| formula | space group | system | functional | ³⁵Cl NQCC [MHz] | spin density integrated over the atom's Voronoi cell [electrons] |
|---|---|---|---|---|---|
| 4H-SiC | P63mc | Cl on C's site next to Sc on Si's site, 4H polytype, charge -1, spin 1/2, on the hexagonal site of C and the quasi-cubic site of Si, about C1 symmetry, nucleus: Cl with 2 Si at 2.14 to 2.38 Å and 1 Sc at 2.33 Å, part of the defect, 2.38 Å from the atom with the most spin | r²SCAN on HSE06 geometries | -19.7 | 0.025 |